According to LDA, the (001) surface of Ir2Pt (Cmcm) (9.6 Å film) has a N(E) within ~0.2 eV of EF of 1.380 states/eV per atom.
According to vdW-DF3-opt2, the (10-10) facet of Ti3Co2Au3 (P-62m) (17.6 Å thin film) has a N(E) within ~0.2 eV of EF of 0.907 states/eV per atom.
At the HISS level, the (100) facet of Nb4Mo (I4/m) (10.9 Å thin film) shows a N(E) within ~0.2 eV of EF of 0.818 states/eV per atom.
According to HSEsol+SOC, a 2D form of tantalum(IV) selenide (Cmce) (3-layer slab) has a N(E) within ~0.2 eV of EF of 0.507 states/eV per atom.